First-principles data

Q: What does optB88-vdW//rev-vdW-DF2 give for the F-transfer step from adsorbed SiF(CH<sub>3</sub>)<sub>2</sub> to the Ru(0001) surface, SiF(CH<sub>3</sub>)<sub>2</sub>* → Si(CH<sub>3</sub>)<sub>2</sub>* + F* (remark: the same calculation in rev-vdW-DF2 missed its lab check)?
A: The forward barrier E<sub>a</sub>,fwd, referenced to the adsorbed reactant is 0.90 eV.

Q: What does r2SCAN+rVV10//rev-vdW-DF2 give for the reaction SiN(CH3)2* → N(CH3)2* + Si* on Si-terminated TaSi2(10-12) (remark: the same calculation in rev-vdW-DF2 missed its lab check)?
A: The forward barrier E<sub>a</sub>,fwd, referenced to the adsorbed reactant is 0.91 eV.

Task: estimate the rev-vdW-DF2 result for the reaction CH2CH* → CH2* + CH* on Si-terminated TiSi(210) (axes b < c < a) (remark: this method missed its lab check).
Answer: forward barrier E<sub>a</sub>,fwd, referenced to the adsorbed reactant 1.48 eV

Q: What does rev-vdW-DF2 give for the reaction Sc(Me-amd)2* → Sc(Me-amd)* + Me-amd* on Al/Sc-terminated Al3Sc(111) (Me-amd: N,N'-dimethylacetamidinate) (remark: this method missed its lab check)?
A: The forward barrier E<sub>a</sub>,fwd, referenced to the adsorbed reactant is 1.08 eV.

Q: What does optB88-vdW//rev-vdW-DF2 give for the F-transfer step from adsorbed SiHF to the Mo(321) surface, SiHF* → SiH* + F* (remark: the same calculation in rev-vdW-DF2 missed its lab check)?
A: The forward barrier E<sub>a</sub>,fwd, referenced to the adsorbed reactant is 0.41 eV.

Q: What does RPBE//rev-vdW-DF2 give for C<sub>2</sub>H<sub>2</sub>* → CHC* + H* on the Si-terminated NbSi<sub>2</sub>(10-12) surface?
A: The forward barrier E<sub>a</sub>,fwd, referenced to the adsorbed reactant is 1.08 eV and the E<sub>a</sub>,app (from the gas-phase reactant) is -1.00 eV.

Task: estimate the r2SCAN+rVV10//rev-vdW-DF2 result for the reaction Pt(CH<sub>3</sub>)(CO)<sub>2</sub>* → Pt(CO)<sub>2</sub>* + CH<sub>3</sub>* on Si-terminated PtSi(011) (axes b < a < c) (remark: the same calculation in rev-vdW-DF2 missed its lab check).
Answer: forward barrier E<sub>a</sub>,fwd, referenced to the adsorbed reactant 0.06 eV

Q: What does optB88-vdW//rev-vdW-DF2 give for the H-transfer step from adsorbed CH<sub>3</sub> to the Rh(211) surface, CH<sub>3</sub>* → CH<sub>2</sub>* + H* (remark: the same calculation in rev-vdW-DF2 missed its lab check)?
A: The forward barrier E<sub>a</sub>,fwd, referenced to the adsorbed reactant is 0.42 eV.

Task: estimate the r2SCAN+rVV10//rev-vdW-DF2 result for the surface reaction AlI<sub>3</sub>_ads → AlI<sub>2</sub>_ads + I_ads on CoAl(110), Al/Co termination (remark: the same calculation in rev-vdW-DF2 missed its lab check; an adsorbate has partly split; it probably has a faster way to split; the slab's lower magnetic state isn't used).
Answer: forward barrier E<sub>a</sub>,fwd, referenced to the adsorbed reactant 0.19 eV

Q: What does rev-vdW-DF2 give for Zn(C<sub>2</sub>H<sub>5</sub>)–acac bond cleavage in Zn(C<sub>2</sub>H<sub>5</sub>)(acac)*, leaving Zn(C<sub>2</sub>H<sub>5</sub>)* and acac*, on Cu(111) (acac: acetylacetonate) (remark: this method missed its lab check)?
A: The forward barrier E<sub>a</sub>,fwd, referenced to the adsorbed reactant is 0.29 eV and the E<sub>a</sub>,app (from the gas-phase reactant) is -0.90 eV.

Q: What does RPBE//rev-vdW-DF2 give for the reaction Al(CH3)2F* → Al(CH3)F* + CH3* on Al/Rh-terminated RhAl(110)?
A: The forward barrier E<sub>a</sub>,fwd, referenced to the adsorbed reactant is 0.06 eV and the E<sub>a</sub>,app (from the gas-phase reactant) is -0.68 eV.

Q: What does optB88-vdW//rev-vdW-DF2 give for the reaction SiI3* → SiI2* + I* on Si-terminated CoSi2(111) (remark: the same calculation in rev-vdW-DF2 missed its lab check)?
A: The forward barrier E<sub>a</sub>,fwd, referenced to the adsorbed reactant is 0.06 eV.

Task: estimate the rev-vdW-DF2 result for the reaction Mo(NH3)(PF3)* → Mo(PF3)* + NH3* on Mo/N-terminated β-Mo2N(001) (remark: this method missed its lab check).
Answer: forward barrier E<sub>a</sub>,fwd, referenced to the adsorbed reactant 0.43 eV

Task: estimate the optB88-vdW//rev-vdW-DF2 result for the reaction Ru(cyclo[C(CHCH3)CHCHCHCH])(EtCp)* → Ru(EtCp)* + cyclo[C(CHCH3)CHCHCHCH]* on Ru/Si-terminated CsCl-type RuSi(110) (remark: the same calculation in rev-vdW-DF2 missed its lab check).
Answer: forward barrier E<sub>a</sub>,fwd, referenced to the adsorbed reactant 0.15 eV

Task: estimate the optB88-vdW//rev-vdW-DF2 result for CH<sub>3</sub>C(C)CH* → CH<sub>3</sub>CC* + CH* on Al/Ni-terminated NiAl(110) (remark: the same calculation in rev-vdW-DF2 missed its lab check).
Answer: forward barrier E<sub>a</sub>,fwd, referenced to the adsorbed reactant 1.17 eV

Q: What does RPBE//rev-vdW-DF2 give for the dissociation of SiCl<sub>3</sub>OCH(CH<sub>2</sub>N(CH<sub>3</sub>)<sub>2</sub>)(CH<sub>3</sub>)* into SiCl<sub>2</sub>OCH(CH<sub>2</sub>N(CH<sub>3</sub>)<sub>2</sub>)(CH<sub>3</sub>)* and Cl* on Si-terminated NiSi<sub>2</sub>(111) (remark: the reactant is unbound in this method, so this means little)?
A: The forward barrier E<sub>a</sub>,fwd, referenced to the adsorbed reactant is 1.13 eV.

Q: What does optB88-vdW//rev-vdW-DF2 give for the reaction CH3N(CH2)CCHN(CH2)CH2* → CH3N(CH)CCHN(CH2)CH2* + H* on Ni-terminated δ-Ni2Si(100) (axes b < a < c) (remark: the same calculation in rev-vdW-DF2 missed its lab check)?
A: The forward barrier E<sub>a</sub>,fwd, referenced to the adsorbed reactant is 0.62 eV.

Q: What does optB88-vdW//rev-vdW-DF2 give for the reaction CNH2* → CNH* + H* on Si-terminated C49-TiSi2(021) (axes a < c < b) (remark: the same calculation in rev-vdW-DF2 missed its lab check)?
A: The forward barrier E<sub>a</sub>,fwd, referenced to the adsorbed reactant is 1.04 eV.

Task: estimate the rev-vdW-DF2 result for Al(C<sub>2</sub>H<sub>5</sub>)<sub>2</sub>Cl* → Al(C<sub>2</sub>H<sub>5</sub>)Cl* + C<sub>2</sub>H<sub>5</sub>* on Al/Ir-terminated IrAl(110) (remark: this method missed its lab check).
Answer: forward barrier E<sub>a</sub>,fwd, referenced to the adsorbed reactant 0.06 eV and E<sub>a</sub>,app (from the gas-phase reactant) -2.06 eV

Task: estimate the optB88-vdW//rev-vdW-DF2 result for the reaction BH2Cl* → BH2* + Cl* on W(110) (remark: the same calculation in rev-vdW-DF2 missed its lab check).
Answer: forward barrier E<sub>a</sub>,fwd, referenced to the adsorbed reactant 0.17 eV and E<sub>a</sub>,app (from the gas-phase reactant) -2.53 eV

Q: What does r2SCAN+rVV10//rev-vdW-DF2 give for CCHCC* → CHC* + C2* on Co(0001) (remark: the same calculation in rev-vdW-DF2 missed its lab check; its magnetic state may differ from rev-vdW-DF2's)?
A: The forward barrier E<sub>a</sub>,fwd, referenced to the adsorbed reactant is 1.17 eV.

Q: What does r2SCAN+rVV10//rev-vdW-DF2 give for the reaction CCN* → C2* + N* on Si-terminated Mo3Si(110) (remark: the same calculation in rev-vdW-DF2 missed its lab check)?
A: The forward barrier E<sub>a</sub>,fwd, referenced to the adsorbed reactant is 1.11 eV.

Q: What does RPBE//rev-vdW-DF2 give for the reaction Pt(MeCp)(CH3)* → Pt(MeCp)* + CH3* on Pt(111)?
A: The forward barrier E<sub>a</sub>,fwd, referenced to the adsorbed reactant is 0.79 eV.

Task: estimate the RPBE//rev-vdW-DF2 result for the reaction CH* → C* + H* on Si-terminated tetragonal MoSi2(112) (remark: the surface itself rearranges).
Answer: forward barrier E<sub>a</sub>,fwd, referenced to the adsorbed reactant 1.91 eV

Task: estimate the rev-vdW-DF2 result for the reaction Ir(Cp)* → Ir(cyclo[CCHCHCHCH])* + H* on Si-terminated IrSi(011) (axes b < a < c) (remark: this method missed its lab check).
Answer: forward barrier E<sub>a</sub>,fwd, referenced to the adsorbed reactant 1.57 eV

Q: What does r2SCAN+rVV10//rev-vdW-DF2 give for the reaction CH2CNCH2* → CH2N* + CH2C* on Al-terminated θ-CuAl2(001) (remark: the same calculation in rev-vdW-DF2 missed its lab check; the surface itself rearranges; the barrier may be too low, as DFT didn't follow the whole path)?
A: The forward barrier E<sub>a</sub>,fwd, referenced to the adsorbed reactant is 1.43 eV.

Task: estimate the optB88-vdW//rev-vdW-DF2 result for the surface reaction CNH<sub>2</sub>_ads → CNH_ads + H_ads on NiSi(111), Ni/Si termination (remark: the same calculation in rev-vdW-DF2 missed its lab check).
Answer: forward barrier E<sub>a</sub>,fwd, referenced to the adsorbed reactant 0.80 eV

Task: estimate the optB88-vdW//rev-vdW-DF2 result for the decomposition of surface-bound RuH<sub>2</sub>(PF<sub>3</sub>) to surface-bound RuH<sub>2</sub> and PF<sub>3</sub> on aluminum-terminated RuAl(100) (remark: the same calculation in rev-vdW-DF2 missed its lab check).
Answer: forward barrier E<sub>a</sub>,fwd, referenced to the adsorbed reactant 1.64 eV

Q: What does RPBE//rev-vdW-DF2 give for the F-transfer step from adsorbed SiHF<sub>2</sub> to the Ir(211) surface, SiHF<sub>2</sub>* → SiHF* + F*?
A: The forward barrier E<sub>a</sub>,fwd, referenced to the adsorbed reactant is 0.98 eV.

Task: estimate the rev-vdW-DF2 result for SiH<sub>3</sub>Cl* → SiH<sub>2</sub>Cl* + H* on the Si-terminated Mo<sub>5</sub>Si<sub>3</sub>(110) surface (remark: this method missed its lab check; the barrier may be too low, as DFT didn't follow the whole path; it probably has a faster way to split).
Answer: forward barrier E<sub>a</sub>,fwd, referenced to the adsorbed reactant 0.01 eV and E<sub>a</sub>,app (from the gas-phase reactant) -1.29 eV

Q: What does optB88-vdW//rev-vdW-DF2 give for bond cleavage in CH<sub>3</sub>C* yielding CH<sub>2</sub>C* + H* on ε-TaN(10-11) terminated by N atoms (remark: the same calculation in rev-vdW-DF2 missed its lab check; the barrier may be too low, as DFT didn't follow the whole path; the saddle is mainly another motion than the bond's breaking)?
A: The forward barrier E<sub>a</sub>,fwd, referenced to the adsorbed reactant is 0.78 eV.

Task: estimate the r2SCAN+rVV10//rev-vdW-DF2 result for the reaction cyclo[CH(SiH)CHCHCHCH]* → cyclo[CH(Si)CHCHCHCH]* + H* on Si-terminated ZrSi2(021) (axes c < a < b) (remark: the same calculation in rev-vdW-DF2 missed its lab check; the barrier may be too low, as DFT didn't follow the whole path).
Answer: forward barrier E<sub>a</sub>,fwd, referenced to the adsorbed reactant 0.47 eV